With r²SCAN molecular dynamics, we obtain for the recoil ejection of H from the surface of Si(110), with one H on each top Si atom, then modified (added H: 1.6 per nm²) (kick along the outward normal to the H atom, which has 1 H-Si bond to the surface and is outermost, 1.25 nm² cell at 0 K) (remark: not checked against measurements) an estimated final outward KE of ejected H following a recoil of 3.901 eV of 0.11 eV and an estimated final outward KE of ejected H following a recoil of 5.396 eV of 1.67 eV.
Calculations on the recoil ejection of H from the surface of 4H-SiC(0001), with one OH on each top Si atom (kick along the outward normal to the H atom, which has 1 H-O bond to the surface and is outermost, 0.98 nm² cell at 0 K) with r²SCAN molecular dynamics (remark: not checked against measurements) yield an estimated final outward KE of ejected H following a recoil of 6.218 eV of 0.18 eV and an estimated final outward KE of ejected H following a recoil of 7.769 eV of 1.96 eV.